Computed values

C15H10Cl2O (P-1) / r2SCAN+rVV10 shifted to the HSE06 gap / refractive index at 589 nm (at 15° from b) 1.62 / refractive index at 589 nm (at 23° from a) 1.94 / refractive index at 589 nm (at 32° from c) 2.49
O5V3 (P-1) / r2SCAN+U shifted to the HSE06 gap / refractive index at 589 nm (at 21° from b) 3.02 / refractive index at 589 nm (at 28° from c) 3.13 / refractive index at 589 nm (at 56° from a) 3.75
Al9Fe2O24Si4 (C2/m) / r2SCAN+U shifted to the HSE06 gap / refractive index at 589 nm (at 43° from c) 1.66 / refractive index at 589 nm (along b) 1.76 / refractive index at 589 nm (at 43° from a) 1.82
Sr5Br8Cl2 (P4/n) / r2SCAN+rVV10 shifted to the HSE06 gap / refractive index at 589 nm (across c) 1.86 / refractive index at 589 nm (along c) 1.85
Cs2LiInBi2 (Ibam) / r2SCAN+rVV10 shifted to the HSE06 gap / refractive index at 589 nm (along a) 3.70 / refractive index at 589 nm (along b) 3.59 / refractive index at 589 nm (along c) 4.08
F4Pt (Cmce) / r2SCAN+rVV10 shifted to the HSE06 gap / refractive index at 589 nm (along a) 2.85 / refractive index at 589 nm (along b) 2.10 / refractive index at 589 nm (along c) 2.63
Ba5FO15Re3 (P63cm) / r2SCAN shifted to the HSE06 gap / refractive index at 589 nm (across c) 2.06 / refractive index at 589 nm (along c) 1.97
IKO6Ru (P312) / r2SCAN shifted to the HSE06 gap / refractive index at 589 nm (across c) 2.77 / refractive index at 589 nm (along c) 1.89